DFT results

Cu2ZnSiTeSe3 in P1, triclinic by r2SCANh → static relative permittivity 10.0